Within G0W0+BSE, HfGeO4 (I41/amd) is found to have a n(589 nm) with excitonic effects of 1.946.

AlInSi2O7 (C2) was studied in HSE06+BSE, where its n(589 nm) with excitonic effects equals 1.846.

Within HSE06+BSE, BaSnZr2O6 (Imm2) is found to have a n(589 nm) with excitonic effects of 2.454.

Within HSE06+BSE, CaHfO3 (R-3c) is found to have a n(589 nm) with excitonic effects of 2.112.

InGaO3 (R32) was studied in HSE06+BSE, where its n(589 nm) with excitonic effects equals 2.141.

La4Sc2O9 (P-3m1) was studied in HSE06+BSE, where its n(589 nm) with excitonic effects equals 2.213.

LaSc2LuO6 (P3m1) was studied in HSE06+BSE, where its n(589 nm) with excitonic effects equals 2.151.

Zn2Sc3InO8 (R-3m) was studied in HSE06+BSE, where its n(589 nm) with excitonic effects equals 2.059.

Within HSE06+BSE, InSiO3 (P-31m) is found to have a n(589 nm) with excitonic effects of 1.951.

As measured, unstrained Si3N4 (β, P63/m) has a refractive index of 2.05 (at 589 nm, least principal value). β-Si3N4 (uniaxial [11-20] strain of -0.75%) was studied in HSE06+BSE, where its n(589 nm) with excitonic effects equals 2.143.

GeSn2SiO8 (Cmm2) was studied in HSE06+BSE, where its n(589 nm) with excitonic effects equals 1.982.

Within HSE06+BSE, ordered Sc0.5Ga0.5N (Cm) is found to have a n(589 nm) with excitonic effects of 2.635.